DFT results

Crystal, Space group, Method, Remark, Result
TlBa2NbO6(10-11) surface, R-3, DFT-r2SCAN, may be polar, surface energy 1.18 J/m²
CaScGaO4, Pnma, DFT-HSE06, -, net spin moment 0.00 μB/atom
ScAsS3, R-3, vdW-DF-cx, -, net spin moment 0.00 μB/atom
In2Ga5Sb3Te6, F222, DFT-HSE06, -, cell volume per atom 32.8 Å³ per atom
monoclinic RuP4, -, DFT-r2SCAN, -, B0 157 GPa
Cu3FeTa3O12, R-3, r2SCAN+U, -, G-modulus 109 GPa; Young's modulus of elasticity 283 GPa
RbNaAl2(CN2)4, P4122, DFT-r2SCAN, -, G-modulus 9 GPa; Young's modulus of elasticity 24 GPa
HoNbO3, Pma2, r2SCAN+U, -, cell volume per atom 12.6 Å³ per atom